Computed values

- Hf4Te3SeH4I4 in R3m, no. 160: vdW-DF (remark: doubtful: it includes the strain energy of another functional's geometry) enthalpy of mixing ΔH_mix from the R3m end members HfTeHI and HfSeHI 0.674 meV per atom